1. CsKNaP (P-3m1, trigonal): r²SCAN lattice constant a 5.223 Å, lattice constant c 11.85 Å, density 2.680 g/cm³, mean distance to the nearest neighbour 3.270 Å, shortest distance between two atoms 3.016 Å